Calculated properties

(101)-oriented alpha-cristobalite SiO₂ with 4.9 Q3 Si-OH surface sites per nm², band of the scissor of OH2 bonded to Mg (one mode per cell) at the reacting site before the step Mg-O-H* + Hf(NMe2)4 → Mg-O-Hf(NMe2)3* + HNMe2 (earlier: MgCp2 binds at O-H and loses Cp as CpH, then H2O replaces the grafted group's Cp with OH, releasing CpH), 1.6 nm² supercell by rev-vdW-DF2 (remark: such values missed their lab check in r2SCAN+rVV10; other bonds also changed, which the equation doesn't show) → harmonic wavenumber 1581 cm-1
Si₃N₄ (amorphous, surface NH₂: 4.3 nm⁻², surface NH: 4.3 nm⁻²), band of the symmetric N-H stretch of NH2 bonded to Si (the lower in wavenumber of 2 such; one mode per cell) at the reacting site after the step N-H* + SiMe3(NMe2) → N-SiMe3* + HNMe2, 1.2 nm² supercell by rev-vdW-DF2 (remark: such values missed their lab check in r2SCAN+rVV10; one small patch, and a learned potential made the glass; the product may have lower forms) → harmonic wavenumber 3359 cm-1
o-hafnium(IV) oxide (space group Pca2₁, no. 29), substitutional Ti on the Hf site paired with an O self-interstitial (Ti_{Hf}–Oᵢ), charge +2, at a 3-fold site of O, C1 symmetry, local vibrational mode: the highest of 2, mainly a stretch of O-O by DFT-r2SCAN (remark: its lab check passed, but had no case like this) → harmonic wavenumber 913 cm-1, harmonic wavenumber (¹⁸O in place of ¹⁶O at both of the defect's O) 888 cm-1, harmonic wavenumber (¹⁸O in place of ¹⁶O at an O 1.46 Å from the defect's O) 890 cm-1
alpha-aluminum(III) oxide, substitutional C on the Al site paired with substitutional Si on the Al site (CAl–SiAl), charge -1, C1 symmetry, local vibrational mode: the 3rd highest of 5 by DFT-r2SCAN (remark: its lab check passed, but had no case like this) → harmonic wavenumber 1012 cm-1, harmonic wavenumber (³⁰Si in place of ²⁸Si at the defect's Si) 1000 cm-1